Calculated properties

BaAl$_{2}$ZrO$_{6}$ (P4/mmm, tetragonal)
functional: PBEsol
electron effective mass: 0.60 m₀

InCu$_{7}$O$_{4}$ (P2/m, monoclinic)
functional: MACE-MPA-0+D3(BJ) (machine-learned potential)
atomic volume: 13.5 Å³ per atom

Ta2AgAl (Pmmm)
functional: PBEsol
remark: doubtful
average band velocity magnitude at E$_{F}$: 3.727 10⁵ m/s

HfSnS$_{4}$ (P$\bar{3}$m1, trigonal), at the lattice parameters of HfSnSe$_{4}$
functional: HSEsol
calculated direct band gap: 2.511 eV

Li$_{3}$Te$_{4}$TaO$_{12}$ (P1, triclinic), under biaxial strain of -2.25% in the (001) plane, other dimensions fixed
functional: GLLB-SC
electron effective mass: 1.20 m₀

delafossite CuRhO$_{2}$ (R$\bar{3}$m, rhombohedral)
functional: PBEsol
electron effective mass: 0.53 m₀

Ni
functional: r2SCAN
DOS near E$_{F}$ (about ±0.2 eV): 1.224 states/eV per atom
average band velocity magnitude at E$_{F}$: 3.556 10⁵ m/s
spin polarisation near the Fermi level: -77.10 %
G$_{Hill}$: 108.9 GPa
isotropic Young's modulus in the Voigt–Reuss–Hill (VRH) scheme: 280.1 GPa
elastic tensor component C$_{11}$: 310.2 GPa
measured: shear modulus = 77 GPa (approximate), Young's modulus = 214 GPa (293 K), C11 = 246.5 GPa (cubic, single crystal, 298 K)

Pb$_{2}$ZrTiO$_{6}$ (Pmm2, orthorhombic)
functional: PBEsol
remark: doubtful: it includes the strain energy of another functional's geometry
formation energy from the elements: -2.43 eV per atom

NaLiS2 (P3m1), P3m1 order with 75% unlike pairs
functional: MS2
remark: doubtful: it includes the strain energy of another functional's geometry
energy relative to the P3m1 ordering with 50% unlike pairs: -15.90 meV per atom

SrBaZr2O6 (P4/mmm)
functional: r2SCAN
remark: doubtful: it includes the strain energy of another functional's geometry
formation energy from the elements: -3.61 eV per atom

Mo$_{3}$S$_{4}$Se$_{2}$, nanosheet
functional: PBE
electron effective mass: 0.52 m₀

orthorhombic Ca2Si (Pnma), +1.8% shear strain between [100] and [010]
functional: PBEsol
wavenumber of the lowest-lying optical phonon at the Brillouin zone centre (negative if imaginary): 94.05 cm^-1

ZrSiTe (P4/nmm, tetragonal), biaxial ε$_{∥}$ = +0.5%, (100) plane
functional: LDA
wavenumber of the lowest-lying optical phonon at the Brillouin zone centre (negative if imaginary): 86.79 cm^-1

In$_{2}$NP (P$\bar{3}$m1, trigonal)
functional: r2SCAN
remark: doubtful
average band velocity magnitude at E$_{F}$: 7.325 10⁵ m/s

Ta$_{2}$SiGe (Pmm2, orthorhombic)
functional: r2SCAN
remark: without LO-TO splitting
highest phonon wavenumber at q = 0 (without LO–TO splitting): 372 cm^-1

Pb$_{2}$Ge$_{2}$SeTe$_{3}$ (Pmmm, orthorhombic)
functional: r2SCAN
formation energy from the elements: -0.22 eV per atom